Q: What does PBEsol+D3 give for CsRb2Au3Bi2 (R-3m) (remark: doubtful: it includes the strain energy of another functional's geometry)?
A: The formation energy per atom is -0.27 eV/atom.